r2SCAN+rVV10 gives GeS (P21/m) (at 300 K) a median speed (heat carriers along the worst direction) of 1.4 km/s and a median lifetime (heat carriers along the worst direction) of 22 ps.
r²SCAN predicts that Mg₂AlO₂(BO₃) (Pbam) (absolute temperature 300 K) has a median speed (heat carriers along the best direction) of 4.2 km/s and a median lifetime (heat carriers along the best direction) of 4.3 ps.
r²SCAN predicts that BaCu₂O₃ (Cmmm) (absolute temperature 300 K) has a median speed (heat carriers along the worst direction) of 1.8 km/s and a median lifetime (heat carriers along the worst direction) of 9.5 ps.
r²SCAN gives Mg₂Rh₃O₈ (C2/m) (absolute temperature 300 K) a median speed (heat carriers along the worst direction) of 2.3 km/s and a median lifetime (heat carriers along the worst direction) of 18 ps.
r²SCAN predicts that ScSbO4 (Cmmm) (at 300 K) has a median speed (heat carriers along the best direction) of 3.8 km/s and a median lifetime (heat carriers along the best direction) of 10 ps.
r2SCAN+rVV10 gives Bi₄SnTe₇ (P3̄m1) (absolute temperature 300 K) a median speed (heat carriers along the best direction) of 0.96 km/s and a median lifetime (heat carriers along the best direction) of 15 ps.
r²SCAN gives SrPt(BO₃)₂ (R3̄) (absolute temperature 600 K) a median speed (heat carriers along the best direction) of 2.5 km/s and a median lifetime (heat carriers along the best direction) of 6.8 ps.
r2SCAN+rVV10 gives BaSrZnP₂ (Cmc2₁) (absolute temperature 300 K) a median speed (heat carriers along the best direction) of 2.0 km/s and a median lifetime (heat carriers along the best direction) of 9.0 ps.
r2SCAN+rVV10 predicts that BaSrGaGeN (P2₁/m) (absolute temperature 300 K) has a median speed (heat carriers along the best direction) of 1.6 km/s and a median lifetime (heat carriers along the best direction) of 11 ps.
r2SCAN+rVV10 gives YBiTe3 (R3m) (at 300 K) a median speed (heat carriers along the worst direction) of 1.0 km/s and a median lifetime (heat carriers along the worst direction) of 71 ps.
r2SCAN+rVV10 gives hexagonal GeSe (absolute temperature 600 K) a median speed (heat carriers along the worst direction) of 1.3 km/s and a median lifetime (heat carriers along the worst direction) of 29 ps.
r2SCAN+rVV10 gives CdI2-type MgI₂ (P3̄m1) (absolute temperature 300 K) a median speed (heat carriers along the best direction) of 1.4 km/s and a median lifetime (heat carriers along the best direction) of 9.5 ps.
r²SCAN predicts that Ba2WO5 (Pnma) (at 300 K) has a median speed (heat carriers along the worst direction) of 1.7 km/s and a median lifetime (heat carriers along the worst direction) of 5.0 ps.
r2SCAN+U predicts that CoPt₂O₆ (P3̄1m) (absolute temperature 300 K) has a median speed (heat carriers along the worst direction) of 1.4 km/s and a median lifetime (heat carriers along the worst direction) of 23 ps.
r2SCAN+rVV10 predicts that YbOBr (P4/nmm) (at 600 K) has a median speed (heat carriers along the worst direction) of 0.83 km/s and a median lifetime (heat carriers along the worst direction) of 16 ps.
r2SCAN+rVV10 gives AlSiTe3 (P-31m) (at 600 K) a median speed (heat carriers along the worst direction) of 1.3 km/s and a median lifetime (heat carriers along the worst direction) of 25 ps.
r²SCAN gives SrGaAsO (P63mc) (at 600 K) a median speed (heat carriers along the best direction) of 1.7 km/s and a median lifetime (heat carriers along the best direction) of 5.5 ps.
r²SCAN gives YCuO₃ (Pnma) (absolute temperature 300 K) a median speed (heat carriers along the best direction) of 2.8 km/s and a median lifetime (heat carriers along the best direction) of 7.0 ps.
r²SCAN predicts that Ba₂VN₃ (Cmce) (absolute temperature 600 K) has a median speed (heat carriers along the best direction) of 2.3 km/s and a median lifetime (heat carriers along the best direction) of 0.48 ps.
r2SCAN+rVV10 predicts that CaSn₄Te₅ (Immm) (absolute temperature 300 K) has a median speed (heat carriers along the worst direction) of 1.1 km/s and a median lifetime (heat carriers along the worst direction) of 2.7 ps.
r2SCAN+rVV10 gives Ga₂ZrI₆ (R3̄) (absolute temperature 300 K) a median speed (heat carriers along the best direction) of 0.86 km/s and a median lifetime (heat carriers along the best direction) of 5.6 ps.
r2SCAN+rVV10 gives BiSb₃Se₆ (P2₁/m) (absolute temperature 300 K) a median speed (heat carriers along the best direction) of 1.1 km/s and a median lifetime (heat carriers along the best direction) of 2.5 ps.
r2SCAN+rVV10 gives AgIn3P2Se2 (P-4m2) (at 300 K) a median speed (heat carriers along the worst direction) of 1.7 km/s and a median lifetime (heat carriers along the worst direction) of 7.5 ps.
r²SCAN predicts that CuZnP₂O₇ (P1̄) (absolute temperature 600 K) has a median speed (heat carriers along the worst direction) of 1.5 km/s and a median lifetime (heat carriers along the worst direction) of 4.5 ps.
r2SCAN+U predicts that Mn₂SiO₄ (Pnma) (absolute temperature 300 K) has a median speed (heat carriers along the worst direction) of 2.4 km/s and a median lifetime (heat carriers along the worst direction) of 8.4 ps.
r²SCAN gives NdMnSbO (P4/nmm) (absolute temperature 300 K) a median speed (heat carriers along the best direction) of 1.4 km/s and a median lifetime (heat carriers along the best direction) of 11 ps.
r²SCAN predicts that CaYCuTeS₂ (Cmcm) (absolute temperature 300 K) has a median speed (heat carriers along the best direction) of 1.7 km/s and a median lifetime (heat carriers along the best direction) of 8.4 ps.
r²SCAN predicts that CaAsP (Pm) (absolute temperature 600 K) has a median speed (heat carriers along the worst direction) of 2.1 km/s and a median lifetime (heat carriers along the worst direction) of 7.0 ps.
r²SCAN gives La₂Hf₂O₅Se₂ (I4/mmm) (absolute temperature 300 K) a median speed (heat carriers along the worst direction) of 1.9 km/s and a median lifetime (heat carriers along the worst direction) of 48 ps.
r2SCAN+rVV10 gives PtGeSeS2 (C2/m) (at 600 K) a median speed (heat carriers along the worst direction) of 0.92 km/s and a median lifetime (heat carriers along the worst direction) of 28 ps.
r²SCAN gives Al5As3S3 (Pmm2) (at 600 K) a median speed (heat carriers along the best direction) of 2.5 km/s and a median lifetime (heat carriers along the best direction) of 21 ps.
r2SCAN+rVV10 predicts that CsPSeS2 (Immm) (at 300 K) has a median speed (heat carriers along the worst direction) of 1.0 km/s and a median lifetime (heat carriers along the worst direction) of 9.3 ps.